DFT results

1. ZrO₂ (Pca2₁), (001)-oriented layer strained biaxially by -3%, whole-crystal polarization flip where former spacer layers turn polar and former polar layers turn into spacers: HSE06 on r2SCAN+rVV10 geometries (remark: not checked against measurements) switching barrier 43.8 meV per formula unit
2. clean Ru(0001) surface, reaction [C6H13S]* + RuO4 → [C6H13S]ORuO3* at a full inhibitor layer of hexanethiol (bound by HexSH → C6H13S* + ½ H2; 5.7 per nm²), surface cell area 1.57 nm²: r2SCAN+rVV10 (remark: not checked against measurements; the top may be a constrained point on the way into the layer) transition-state energy (relative to the separated reactants) -0.49 eV
3. gaseous CoHCl(CO)2(NO): ωB97X-D3(BJ) (remark: spin-contaminated) dipole moment 3.93 D
4. α-cristobalite SiO2(101) with 4.9 single silanols per nm², etch step (*NH)(*O)2SiF + HF(g) + NH3(g) → (*NH)(*O)SiF2 + *OH + NH3(g) (HF breaking the Si-O back bond, with NH3 as the proton's relay; NH in place of one of the site's O neighbours), 1.63 nm² cell: HSE06-D3(BJ)//r2SCAN+rVV10 with a CCSD(T) cluster correction (remark: not checked against measurements) reaction energy (from the separated reactants to the separated products) 0.27 eV, reaction energy (from the separated reactants to the adsorbed products, before desorption) -0.23 eV
5. gaseous Ir(allyl)2, name: bis(allyl)iridium: B2GP-PLYP-D3(BJ)//ωB97X-D3(BJ) (remark: not checked against measurements) vertical ionization energy 7.47 eV, adiabatic ionization energy 6.58 eV, vertical electron affinity 1.30 eV, adiabatic electron affinity 1.54 eV, anion vertical detachment energy 1.69 eV
6. Ru/Ni(2 ML)/Cu(100) (single adatom, pseudomorphic film): GGA-PBEsol (remark: the added element's arrangement is assumed) distance to the nearest Ni atom (at the easiest hop's saddle) 2.20 Å, height above the clean surface's outermost atom (at the easiest hop's saddle) 1.57 Å, Bader charge (at the easiest hop's saddle) 0.07 e, magnitude of its Hirshfeld spin moment (at the easiest hop's saddle) 2.27 μB
7. non-crystalline In–Ga–Zn oxide with [In]:[Ga]:[Zn] = 3:2:1, O atom (bonded to 2 In, 1 Ga and 1 Zn; to 1 In, 1 Ga and 1 Zn without the defect; 3.04 Å from the defect) at an O vacancy holding two H (charge 0; as two H on metals; the missing O was bonded to 2 In and 1 Zn; nearest metals In at 2.0 Å, Zn at 2.3 Å, In at 2.4 Å, Ga at 2.8 Å and Ga at 3.4 Å): LAK on r2SCAN geometries (remark: such values missed their lab check; a learned potential made the glass) quadrupole coupling C_Q of ¹⁷O -2.95 MHz
8. pristine (0001) face of the α polymorph of Al₂O₃, ordered monolayer of the thiol C12H10S (R-SH → RS* + H*, R = biphenyl-4-yl, H* on a surface anion), surface density 3.41 molecules per nm², 2 in each cell: rev-vdW-DF2 (remark: this kind of calculation missed its lab check; such tilts were far too large) mean tilt of the tails from the surface normal 49 degrees
9. splitting of chemisorbed SiHI₃ into adsorbed SiHI₂ and an iodine adatom on Si-terminated Mo₃Si(110): optB88-vdW//rev-vdW-DF2 (remark: not checked against measurements) reaction energy (each species adsorbed separately) -0.43 eV
10. Si₀.₅Ge₀.₅(100)-2×1 capped with one Cl per dimer atom, etch step (*Ge)(*Si)SiCl2 + HCl(g) → (*Si)SiCl3 + *GeH (HCl breaking the Si-Ge back bond; once the site has reacted with 1 Cl2), 1.22 nm² supercell: transition-state theory on HSE06-D3(BJ)//r2SCAN+rVV10 (remark: r2SCAN+rVV10 missed its lab check on barriers; a lower path may exist; includes the strain of a crowded layer; one random arrangement of the alloy) log10 of the rate of crossing the barrier in s⁻¹ (from the gas at 1 Torr, per free site, 25 °C) -24.8, log10 of the rate of crossing the barrier in s⁻¹ (from the gas at 1 Torr, per free site, 250 °C) -13.2, log10 of the rate of crossing the barrier in s⁻¹ (from the gas at 1 Torr, per free site, 600 °C) -6.9, log10 of the rate constant of crossing the barrier in s⁻¹ (from the adsorbed state, 25 °C) -18.6, log10 of the rate constant of crossing the barrier in s⁻¹ (from the adsorbed state, 250 °C) -6.0
11. bare TiN(100), reaction [CH3S]* + Ru(tmm)(CO)3 → [CH3S]Ru(tmm)(CO)2* + CO (Ru(tmm)(CO)3 = tricarbonyl(trimethylenemethane)ruthenium) at a full inhibitor layer of methanethiol (bound by MeSH → CH3S* + ½ H2; 6.2 per nm²), 1.78 nm² cell, gas at 10 Pa: transition-state theory on optB88-vdW//r2SCAN+rVV10 (remark: not checked against measurements; an unconfirmed saddle; its electronic state is in doubt; with estimated vibrations) log10 of the reverse rate constant in s⁻¹ (250 °C) 9.5
12. reduced-density amorphous InGaZnO₄ (ρ = 5.24 g cm⁻³), O atom (bonded to 1 In, 1 Ga and 1 Zn; 3.79 Å from the defect) at an O vacancy holding one H (charge -1; as H on metal; the missing O was bonded to 1 In, 1 Ga and 1 Zn; nearest metals Ga at 1.8 Å, Zn at 2.1 Å, In at 2.3 Å, Zn at 2.9 Å and Zn at 3.2 Å): r²SCAN (remark: not checked against measurements; a learned potential made the glass; it may ionize in a larger cell; metals trap two of the electrons, and in HSE06 such forms are almost never as stable as charge +1; without the cell's charged background, about 0.2 eV higher per unit of positive charge; with the core hole its sign may differ) initial-state O 1s binding-energy shift (relative to its element's mean in the defect-free film) -0.78 eV, initial-state O 1s binding-energy shift (relative to the same atom without the defect) -0.08 eV
13. diamond cubic Si [Fd-3m], B on Si's site next to Pt on Si's site, charge 0, spin 1/2, about C3v symmetry, nucleus: B with 3 Si at 2.06 to 2.07 Å and 1 Pt at 2.16 Å, part of the defect and with the most spin: PBEsol on HSE06 geometries isotropic ¹¹B hyperfine coupling a 11.9 MHz, axial ¹¹B hyperfine coupling b (A∥ = a + 2b) 11.0 MHz, quadrupole coupling eQVzz/h of ¹¹B 0.06 MHz, net spin on the atom (in its Voronoi cell) 0.184 electrons
14. cubic diindium trioxide, substitutional Cr on the In site, C2-symmetric In site, charge +1, 2 unpaired electrons, no free-carrier scattering, 1e20 defects/cm³: HSE06 (partly with r2SCAN force constants) + T-matrix and Boltzmann transport (remark: the same calculation in r2SCAN missed its lab check on dopants that give free carriers; the defect's scattering is probably a little low; leaves out scattering by the defect's spin or reorientation) lattice thermal conductivity at 200 K 19.7 W/(m K), lattice thermal conductivity at 400 K 8.82 W/(m K), lattice thermal conductivity at 600 K 6.00 W/(m K)
15. gas-phase dissociative electron attachment e⁻ + InMe2(NHtBu) → InMe2 + NHtBu⁻: B2GP-PLYP-D3(BJ)//ωB97X-D3(BJ) (remark: not checked against measurements) thermochemical threshold energy at 0 K 2.32 eV
16. gas-phase dissociative ionization e⁻ + SeEtF → SeEt + F⁺ + 2 e⁻: PBE0-D3(BJ)//ωB97X-D3(BJ) (remark: not checked against measurements) thermochemical threshold energy at 0 K 20.83 eV
17. gas-phase ion-pair formation e⁻ + Nb(NtBu)H3 → NbH3⁻ + NtBu⁺ (rearranged) + e⁻: B2GP-PLYP-D3(BJ)//ωB97X-D3(BJ) (remark: not checked against measurements; the double hybrid and the other functionals disagree) thermochemical threshold energy at 0 K 11.13 eV
18. rutile-phase TiO₂ doped substitutionally with 1 Al in place of Ti and interstitially with 1 H per 8 formula units, lowest-energy configuration found, (101) film coherently strained to RuO₂, space group P1, ideal rutile axes: PBEsol on r2SCAN+rVV10 geometries (remark: not checked against measurements; for one orientation of the dopants) mean Born effective charge of Al along a 3.57 e, mean Born effective charge of Al along b 3.54 e, mean Born effective charge of Al along c 3.88 e, mean Born effective charge of Ti along a 6.10 e, mean Born effective charge of Ti along b 5.69 e, mean Born effective charge of Ti along c 6.95 e
19. amorphous In-Ga-O with In:Ga = 1:1, O atom (bonded to 1 In and 2 Ga; to 2 In and 2 Ga without the defect; 2.96 Å from the defect) at an O vacancy holding one H (charge +1; as H on metal; the missing O was bonded to 1 In and 2 Ga; nearest metals Ga at 1.8 Å, Ga at 2.2 Å, In at 2.5 Å, Ga at 2.8 Å and In at 3.6 Å): HSE06 on r2SCAN geometries (remark: such values missed their lab check; a learned potential made the glass) quadrupole coupling C_Q of ¹⁷O 5.37 MHz
20. the coincidence interface of Cu(111) with W(110), matched at 10:8 surface cells, rotated by 5.3°, W strained by -0.3% and -2.3%: r²SCAN (remark: an idealized interface) shortest Cu-W distance across the interface 2.62 Å
21. planar-constrained hexagonal h-GaN with 6.25% of the cations replaced by Zn and 2.08% by Mo, fully relaxed, single Ga₄₄Zn₃MoN₄₈ SQS: r²SCAN (remark: the same calculation in HSE06 missed its lab check) theoretical band gap (counting any defect levels) 1.2 eV
22. amorphous Si3N4 with 4.3 NH2 and 4.3 NH per nm², reaction N-H* + Ru(EtCp)(dmpd) → N-Ru(EtCp)* + Hdmpd (Ru(EtCp)(dmpd) = (2,4-dimethylpentadienyl)(ethylcyclopentadienyl)ruthenium) at a full inhibitor layer of acetic acid (bound by AcOH + NH2* → C2H3O2* + NH3; 4.3 per nm²), less one molecule per cell,, 1.16 nm² cell, gas at 10 Pa: transition-state theory on optB88-vdW//r2SCAN+rVV10 (remark: not checked against measurements; from a constrained structure, not a true saddle; its edge-sharing tetrahedra may be unusually reactive; one patch of a glass that a learned potential made; the slab has a lower form; with estimated vibrations) Arrhenius activation energy of the reaction from the adsorbed state (250 °C) 3.09 eV, log10 of the rate constant of the reaction from the adsorbed state in s⁻¹ (250 °C) -15.5, log10 of the reverse rate constant in s⁻¹ (250 °C) 3.9, log10 of the reaction probability per collision (250 °C) -23.4
23. RuCp2 adsorbed on Al-terminated RuAl(100): rev-vdW-DF2 (remark: this method missed its lab check) adsorption energy (negative if bound) -0.56 eV, formation energy (against Ru(s), CH4(g) and H2(g)) 11.40 eV
24. dissociative electron capture by gaseous WHCl₂ to give WCl₂⁻ and atomic hydrogen: r2SCAN-D4//ωB97X-D3(BJ) (remark: not checked against measurements; a ground state's spin is unsure) thermochemical threshold energy at 0 K 1.31 eV
25. the gas-phase reaction Al(Me-amd)(C2H5)2 → Al(C2H5)2 + Me-amd, Me-amd: N,N'-dimethylacetamidinate: a collision-limit estimate on r2SCAN-D4//PBE0-D3(BJ) with Lindemann falloff (remark: not checked against measurements) log10 of an upper bound on the rate constant in s⁻¹ (300 °C, in 100 Pa of N2) -22.9
26. argon–molybdenum neutral-atom pair in isolation, lowest electronic state identified: scalar-relativistic r2SCAN highest occupied orbital energy (0.25 Å apart) -5.10 eV, highest occupied orbital energy (0.3 Å apart) -4.28 eV, highest occupied orbital energy (0.35 Å apart) -5.21 eV, highest occupied orbital energy (0.4 Å apart) -4.63 eV, highest occupied orbital energy (0.45 Å apart) -4.62 eV, highest occupied orbital energy (0.5 Å apart) -4.66 eV
27. one N atom replacing one O atom in amorphous In-Ga-Zn oxide (In:Ga:Zn atomic ratio 1:3:2), site: O, original bonds: O–Ga 1.84 Å, O–Ga 1.85 Å, O–Zn 1.99 Å: HSE06 (relaxed in HSE06) (remark: a learned potential made the glass; not checked against measurements, and a related check on crystals missed; one site in one model) reaction energy of filling the O vacancy (negative if favourable) (from ½N2, charge 0 when empty and -1 when filled, Fermi level at the conduction band minimum) -0.15 eV, reaction energy of filling the O vacancy (negative if favourable) (from ½N2, charge +2 when empty and -1 when filled, Fermi level at the conduction band minimum) -1.20 eV
28. gas-phase reaction Al(C2H5)2Cl → Al(C2H5)Cl + C2H5: CCSD(T)//PBE0-D3(BJ) (remark: not checked against measurements) reaction enthalpy at 298 K 321.4 kJ/mol
29. gas-phase conversion of Rh(CH₂CHCH₂)₃ to Rh(CH₂CHCH₂)₂(CH₃O) via protonolysis by CH₃OH with release of CH₃CHCH₂: ωB97X-D3(BJ) activation entropy at 298 K and 1 bar (from separated reactants, singlet path) -179.7 J/(mol K), zero-point contribution to the activation enthalpy (from separated reactants, singlet path) -5.9 kJ/mol
30. clean Ir(111) surface, surface Ir atom (bonded to 9 Ir, and to O of the adsorbate; 0.1 Å above the adsorbate-free surface's top heavy atom; one of 2 alike) beside the adsorbed product of the step MoO2Cl2 → MoO2Cl* + Cl*, surface coverage 0.98 nm⁻²: RPBE ΔSCF on r2SCAN+rVV10 geometries (remark: its lab check passed, but had no case like this; the product may have lower forms) core-level Ir 4f7/2 binding energy (from the Fermi level, calibrated to one measured line) 60.67 eV, core-level Ir 4f7/2 binding-energy shift (relative to the substrate's own line) -0.14 eV
31. non-crystalline In–Ga–Zn oxide with [In]:[Ga]:[Zn] = 2:1:1, O atom (bonded to 2 In and 1 Ga; 2.81 Å from the defect) at interstitial H (charge +1; as a hydroxyl; nearest metals Ga at 2.4 Å, In at 2.7 Å, In at 2.8 Å, Ga at 2.9 Å and Zn at 3.0 Å): LAK on r2SCAN geometries (remark: such values missed their lab check; a learned potential made the glass) quadrupole coupling C_Q of ¹⁷O 4.60 MHz
32. gas-phase electron-impact dissociative ionization e + MoO₂FCl → MoOFCl⁺ + O + 2e: PBE0-D3(BJ)//ωB97X-D3(BJ) (remark: not checked against measurements) thermochemical threshold energy at 0 K 15.37 eV